formula; symmetry; system; functional; result; measured
CaMgCo2Al8; Cmmm; -1% biaxial strain in the (001) plane; PBE; "length of lattice vector a 7.864 Å; unit-cell parameter b 14.06 Å; lattice parameter c 3.829 Å; crystal density 3.122 g/cm3; average nearest-neighbor distance 2.514 Å; shortest Co nearest-neighbour distance 2.255 Å"; -
DyAl2; Fd-3m; -; PBEsol; "length of lattice vector a 7.791 Å; crystal density 6.080 g/cm3; average nearest-neighbor distance 2.913 Å"; a = 7.84 Å (Cu2Mg type), density 5.965 g/cm³ (X-ray density)
monoclinic In₂Cu₃ScO₆; C2/m; uniaxial [010] strain of +1.5%; PBEsol; "length of lattice vector a 11.60 Å; unit-cell parameter b 3.323 Å; lattice parameter c 9.458 Å; crystal density 5.773 g/cm3; average nearest-neighbor distance 1.906 Å; shortest O nearest-neighbour distance 1.817 Å"; -
rhombohedral SnCu₄P₁₀; R3m; -; PBEsol; "length of lattice vector a 7.194 Å; lattice parameter c 17.65 Å; crystal density 4.299 g/cm3; average nearest-neighbor distance 2.230 Å"; -